DFT results

HfF4 (P2/c, No. 13) by HSEsol -> computed min. direct gap 8.479 eV